Calculated properties

We ran r²SCAN on a neutral interstitial Li atom (Liᵢ) in La₃CdAlS₇ (P6₃) (cell size N_atoms = 24) and found that its largest displacement of a host atom is 0.239 angstrom.